DFT results

stibnite Sb2S3 (Pnma), Sc on Sb's site, on the 4c site with 5 S neighbours at a mean 2.70 Å
functional: DD-RSH-CAM
shortest Sc–S separation, defect charge +2: 2.53 Å
distance of the Sc atom from the lattice site, charge +2: 0.70 Å
shortest Sc–S separation, defect charge 0: 2.42 Å
distance of the Sc atom from the lattice site, charge 0: 0.23 Å
shortest Sc–S separation, defect charge -2: 2.49 Å
distance of the Sc atom from the lattice site, charge -2: 0.10 Å